| crystal | space group | system | functional | remark | result |
|---|---|---|---|---|---|
| NaAu3ZrTe4 | P-43m | neutral antisite zirconium on the sodium sublattice, calculated in a cell of 36 atoms | AM05 | doubtful: the moment doesn't fit the electron count, so bands are partly filled on this k-mesh | net spin moment of the cell 1.247 μB; largest spin moment on one atom 0.575 μB |
| silicon(IV) oxide (SiO2) | C2/m | oxygen-site arsenic (site 8 of 8), site fraction 1/24 | r²SCAN | - | net spin moment of the cell 1 μB; largest spin moment on one atom 0.411 μB |
| graphite (carbon) | P6_3/mmc | substitutional chlorine atom (site 2 of 2), 2.78% Cl doping | rVV10 | doubtful | net spin moment of the cell 0.493 μB; largest spin moment on one atom 0.066 μB |
| HCrO2 | Cc | neutral oxygen interstitial, calculated in a cell of 32 atoms | vdW-DF-C09 | - | net spin moment of the cell 0.000 μB; largest spin moment on one atom 2.711 μB |
| Na5LaW4O16 | I4_1/a | sodium-site magnesium (6-fold site), site fraction 1/10 | r²SCAN | - | net spin moment of the cell 1 μB |
| triclinic CaGe2O5 | - | germanium-site arsenic (site 3 of 3), site fraction 1/8 | r2SCAN+D3(BJ) | - | net spin moment of the cell 1 μB; largest spin moment on one atom 0.264 μB |
| Ti3RuCu2 | P4/mmm | neutral vacancy on the titanium sublattice (next to 4 Cu and 4 Ru), calculated in a cell of 24 atoms | GGA-PBEsol | doubtful | net spin moment of the cell 2.632 μB |
| Bi2InSb3Te9 | P3m1 | neutral fluorine in an interstitial position, calculated in a cell of 45 atoms | rVV10 | doubtful | net spin moment of the cell 0.337 μB; largest spin moment on one atom 0.060 μB |
| ordered Mg0.25Zn0.75S0.5Se0.5 | P3m1 | neutral zinc interstitial, calculated in a cell of 64 atoms | r²SCAN | - | net spin moment of the cell 0.000 μB; largest spin moment on one atom 0.000 μB |
| beta-InSe | P63/mmc | Co substituting for Se, 25% Co | MGGAC | doubtful | net spin moment of the cell 0.362 μB; largest spin moment on one atom 0.577 μB |
| TiAu2 | I4/mmm | - | GGA-PBEsol | - | net spin moment of the cell 2.569 μB; largest spin moment on one atom 0.240 μB |
| In2Al9GeAs2Sb10 | P3m1 | middle pair | PBEsol+D3 | doubtful: the moment doesn't fit the electron count, so bands are partly filled on this k-mesh | net spin moment of the cell 1.306 μB; largest spin moment on one atom 0.119 μB |
| K2PtC6N6 | P-31m | carbon-site gallium, site fraction 1/18 | vdW-DF2 | - | net spin moment of the cell 1 μB; largest spin moment on one atom 0.564 μB |
| yttrium selenide fluoride (YSeF) | P6_3/mmc | selenium-site arsenic, site fraction 1/8 | BLYP | doubtful: the moment doesn't fit the electron count, so bands are partly filled on this k-mesh | net spin moment of the cell 0.778 μB; largest spin moment on one atom 0.328 μB |
| Cs2NH5 | Cm | neutral vacancy on the hydrogen sublattice (site 1 of 4), calculated in a cell of 32 atoms | AM05 | - | net spin moment of the cell 1 μB; largest spin moment on one atom 0.229 μB |
| SrAcO2I | I4mm | iodine-site sulfur, site fraction 1/5 | PBEsol+SOC | - | net spin moment of the cell 0.980 μB; largest spin moment on one atom 0.396 μB; largest orbital moment on one atom, in size 0.010 μB |
| H6AlO4Br | C2/c | bromine-site sulfur, site fraction 1/4 | r2SCAN+D3(BJ) | - | net spin moment of the cell 1 μB; largest spin moment on one atom 0.591 μB |
| CrAs2 | Pnn2 | S substituting for As, 1 in 24 | GGA-PBEsol | doubtful | net spin moment of the cell 0.296 μB; largest spin moment on one atom 2.169 μB |
| MgNi2O4 | C2/m | nickel-site germanium (site 1 of 3), site fraction 1/8 | HSE | - | net spin moment of the cell 8 μB; largest spin moment on one atom 1.718 μB |
| disodium molybdate (Na2MoO4) | Fddd | molybdenum-site niobium, site fraction 1/4 | DFT-LDA | - | net spin moment of the cell 1 μB; largest spin moment on one atom 0.182 μB |
| YGe2NbO8 | I-4m2 | germanium-site iron (site 1 of 2), site fraction 1/6 | GGA-PBEsol | doubtful | net spin moment of the cell 4 μB |
| CdBiS2Cl | C2/m | chlorine-site tellurium, site fraction 1/6 | BEEF-vdW | - | net spin moment of the cell 0.998 μB; largest spin moment on one atom 0.411 μB |
| cubic perovskite rubidium calcium hydride | - | calcium-site yttrium, 25% Y doping | HLE17 | doubtful | net spin moment of the cell 1 μB |
| beta-magnesium molybdate | C2/m | magnesium-site gold (site 2 of 2), site fraction 1/4 | r²SCAN | - | net spin moment of the cell 1 μB; largest spin moment on one atom 0.525 μB |